First-principles data

compound, system, theory, remark, result
"adsorbed layer of atomic iodine on MoSi2(110) (tetragonal phase, Mo/Si-terminated)", 1.25 nm² of surface per periodic cell, rev-vdW-DF2, not checked against measurements; the surface itself rearranges, "mean formation energy per adsorbate at 8.0 per nm², against I2(g) -1.25 eV"
OH/Mo(110), 1.12 nm² of surface per periodic cell, RPBE//rev-vdW-DF2, -, "E_form per adsorbate (mean, 0.9 nm⁻², reference states H2O(g), H2(g)) -0.88 eV; E_form per adsorbate (mean, 2.7 nm⁻², reference states H2O(g), H2(g)) -0.89 eV; E_form per adsorbate (mean, 5.3 nm⁻², reference states H2O(g), H2(g)) -0.83 eV; E_form per adsorbate (mean, 8.0 nm⁻², reference states H2O(g), H2(g)) -0.83 eV; E_form per adsorbate (mean, 10.7 nm⁻², reference states H2O(g), H2(g)) -0.81 eV; E_form per adsorbate (mean, 14.3 nm⁻², reference states H2O(g), H2(g)) -0.66 eV"
adlayer of RhCp on Rh(211), 1.78 nm² of surface per periodic cell, rev-vdW-DF2, "not checked against measurements; a forced packing, past saturation", "E_form per adsorbate (mean, 5.1 nm⁻², reference states Rh(s), CH4(g), H2(g)) 5.35 eV"
adlayer of N(CH3)2 on the Si-terminated (111) surface of C54 TiSi2, 1.36 nm² of surface per periodic cell, rev-vdW-DF2, not checked against measurements; the surface itself rearranges, "mean energy of formation per adspecies at a surface density of 5.9 nm⁻², relative to CH4(g), NH3(g) and H2(g) 1.56 eV"